## Sc6As2S (P-62m, #189)
r2SCAN+rVV10 results
formation enthalpy: -1.15 eV per atom

## CuY4Te3 (Cmmm, #65)
r2SCAN+rVV10 results
formation enthalpy: -1.22 eV per atom

## CrPrTeO6 (P-31c, #163)
r2SCAN+rVV10 results
formation enthalpy: -2.36 eV per atom

## Sc2O5Te (P2_1/c, #14)
DFT-r2SCAN results
formation enthalpy: -2.83 eV per atom

## GdNi2Ga (Pna21)
DFT-r2SCAN results
formation enthalpy: -0.51 eV per atom

## AlSiSe3 (P-31m)
r2SCAN+rVV10 results
formation enthalpy: -0.72 eV per atom

## Mo2Fe3Si (P63/mmc)
DFT-r2SCAN results
formation enthalpy: -0.18 eV per atom

## GaCo3GdB (P6/mmm, #191)
DFT-r2SCAN results
formation enthalpy: -0.38 eV per atom

## Y2NiGa (P21/m)
DFT-r2SCAN results
formation enthalpy: -0.53 eV per atom

## ErZr3Ir2 (Pmc21)
DFT-r2SCAN results
formation enthalpy: -0.81 eV per atom

## Co4U3Ge7 (I4/mmm, #139)
DFT-r2SCAN results
formation enthalpy: -0.37 eV per atom

## YNiSb (F-43m)
r2SCAN+rVV10 results
formation enthalpy: -1.00 eV per atom

## B2Te3 (Imm2, #44), without spin polarization
r2SCAN+rVV10 results
formation enthalpy: 0.30 eV per atom

## Hf4CN3 (R-3m, #166)
r2SCAN+rVV10 results
formation enthalpy: -1.80 eV per atom

## Ir17MnLa27 (P1, #1)
DFT-r2SCAN results
formation enthalpy: -0.68 eV per atom

## HfTi4Te10 (C2/m)
r2SCAN+rVV10 results
formation enthalpy: -0.85 eV per atom